| Formula | Symmetry | Method | Remark | Bulk over shear modulus | Longitudinal sound speed [km/s] | Transverse sound speed [km/s] | Mean sound speed [km/s] | Debye temperature [K] | Minimum lattice thermal conductivity [W/(m K)] |
|---|---|---|---|---|---|---|---|---|---|
| Mg5In2Sn | Immm | r²SCAN | metallic, and in good metals electrons carry most of the heat | 2.02 | 4.27 | 2.33 | 2.60 | 274 | 0.62 |
| Zr2Si2SeS | P4mm | r²SCAN | metallic, and in good metals electrons carry most of the heat | 1.46 | 6.26 | 3.75 | 4.14 | 471 | 1.1 |
| Cu2MnSnTe2Se2 | C2 | r2SCAN+rVV10 | - | 2.82 | 3.83 | 1.88 | 2.11 | 212 | 0.48 |
| calcium rhodium palladium antimonide Ca2Rh4PdSb3 | P-4m2 | r²SCAN | metallic, and in good metals electrons carry most of the heat | 4.25 | 4.38 | 1.85 | 2.09 | 229 | 0.61 |
| intermetallic CaLaIn | P63/mmc | r²SCAN | metallic, and in good metals electrons carry most of the heat | 1.51 | 3.86 | 2.29 | 2.54 | 238 | 0.46 |
| bismuth scandium selenide BiScSe3 | P21/m | r2SCAN+rVV10 | - | 1.93 | 3.28 | 1.82 | 2.03 | 200 | 0.42 |
| yttrium scandium sulfide YSc4S4 | C2/m | r²SCAN | metallic, and in good metals electrons carry most of the heat | 1.93 | 6.34 | 3.51 | 3.91 | 431 | 1.0 |
| yttrium niobium germanide YNbGe | I4/mmm | r²SCAN | metallic, and in good metals electrons carry most of the heat | 2.14 | 5.06 | 2.72 | 3.03 | 327 | 0.76 |
| strontium manganese molybdenum oxide Sr2MnMoO6 | I4/m | r2SCAN+U | - | 2.22 | 6.62 | 3.51 | 3.92 | 505 | 1.4 |
| CaZnGaAl2 | I4mm | r²SCAN | metallic, and in good metals electrons carry most of the heat | 1.21 | 6.08 | 3.81 | 4.20 | 467 | 1.1 |
| Hf3Zr3Al2 | R32 | r²SCAN | metallic, and in good metals electrons carry most of the heat | 1.82 | 4.61 | 2.60 | 2.89 | 312 | 0.72 |
| AlSb2Te2BrCl4 | C2/c | r2SCAN+rVV10 | - | 1.87 | 3.03 | 1.70 | 1.89 | 183 | 0.38 |
| lithium strontium neptunium fluoride Li2SrNpF8 | C2 | r²SCAN | - | 2.74 | 4.46 | 2.21 | 2.48 | 313 | 0.89 |
| Ag2V3TeS6 | Pm | r²SCAN | metallic, and in good metals electrons carry most of the heat | 1.61 | 4.78 | 2.79 | 3.09 | 351 | 0.84 |
| intermetallic Ti5TaIn2 | I4/mmm | r²SCAN | metallic, and in good metals electrons carry most of the heat | 2.13 | 4.98 | 2.68 | 2.99 | 338 | 0.83 |
| Ti2VGe2 | P4/mbm | r²SCAN | metallic, and in good metals electrons carry most of the heat | 1.44 | 6.52 | 3.91 | 4.33 | 518 | 1.3 |